Simulation summary

Calculations on N on O's site in amorphous InGaZnO4 of low density (4.75 g/cm³) with HSE06 (remark: a learned potential made the glass; not checked against measurements, and a related check on crystals missed; the sites that gave a value needn't be typical) yield an RMS deviation of the O vacancy filling reaction energy from its site average (source ½N2, q = +2 unfilled and -1 filled, electron chemical potential at the CBM) of 0.59 eV.
With PBE0-D3(BJ)//ωB97X-D3(BJ), we obtain for gaseous As(OEt) (name: ethoxoarsenic) (remark: the singlet is spin-contaminated, so the true gap is probably about twice this) an E(singlet) − E(triplet) of 0.28 eV.
With DD-PBE0 on HSE06 geometries, we obtain for a platinum substitutional on gallium in hexagonal GaN (charge 0, spin 3/2, about C3v symmetry, nucleus: Pt with 4 N at 2.09 to 2.10 Å, part of the defect and with the most spin) an integrated spin magnetization in the atom's Voronoi volume of 1.528 electrons.
With ωB97M-V//r2SCAN+rVV10, we obtain for the reaction O-H* + Ge2H6 → O-GeH2(GeH3)* + H2 on dried a-SiO2 with strained, exposed Si sites and 1.4 free OH/nm² (surface cell area 1.45 nm²) (remark: r2SCAN+rVV10 missed its lab check on barriers; one patch of a glass that a learned potential made; the slab has a lower form) an activation energy from the adsorbed state of 2.17 eV and an E_TS relative to the separated reactants of 1.58 eV.
With r2SCAN+rVV10, we obtain for vacancy-compensated antipolar Pbca-ZrO2 (6.25 cation% Y, 3.12 cation% Si, 1.56% of O sites vacant) (zero stress, one Zr29Y2SiO63 special quasirandom structure (SQS)) an O effective coordination number of 3.2 and a mean bond distance of O to its bonded neighbours of 2.116 Å.
Calculations on Ti,C-codoped wurtzite Al0.75Sc0.25N with 8.33% of the cation sites occupied by Ti and 8.33% of the anion sites by C (stress-free, Al32Sc12Ti4C4N44 SQS supercell, one configuration, monodomain) with r2SCAN+rVV10 yield a frozen-ion piezoelectric constant e33 of -0.55 C/m², an ionic contribution to the piezoelectric coefficient e33 of 3.14 C/m² and a clamped-ion C33 of 369 GPa.
Calculations on the reaction H2O* + I* → HI* + OH* on Rh(111) with rev-vdW-DF2 (remark: not checked against measurements) yield a reaction energy at infinite separation of the adsorbed species of 2.00 eV.
Calculations on a Ga atom (bonded to 4 O; 3.61 Å from the defect) at interstitial H (charge +1; as a hydroxyl; nearest metals In at 2.6 Å, Ga at 2.6 Å, In at 2.7 Å, Ga at 2.7 Å and Ga at 3.0 Å) in amorphous oxide with a metal composition of In:Ga:Zn = 2:2:1 with r2SCAN (remark: such values missed their lab check; a learned potential made the glass) yield a ⁷¹Ga quadrupole coupling constant (C_Q) of 9.0 MHz and an asymmetry η_Q of the quadrupole coupling tensor of 0.62.